Calculated properties

SrSiO3 (Pm-3m, cubic) / revTPSS / formation energy -2.86 eV per atom [experiment: SrSiO3 (C2/c): formation enthalpy -1633.9 kJ/mol (298 K)]
ZnGeSe2 (P3m1, trigonal) / r²SCAN+rVV10 / formation energy -0.45 eV per atom
Zn2CdGe3As6 (C2, monoclinic) / HSE / formation energy -0.16 eV per atom
HfV2SSe5 (P3m1, trigonal) / r²SCAN (remark: doubtful: it includes the strain energy of another functional's geometry) / formation energy -1.09 eV per atom
CsAlSi (P-6m2, hexagonal) / AM05 / formation energy -0.03 eV per atom
Lu6Al2O (Fm-3m, cubic) / r²SCAN / formation energy -0.86 eV per atom
LiSr2CuO4 (P4/mmm, tetragonal) / SevenNet-0 (machine-learned potential) / formation energy -1.96 eV per atom
Lu2Y2GaN5 (R-3m, rhombohedral) / HSE / formation energy -1.44 eV per atom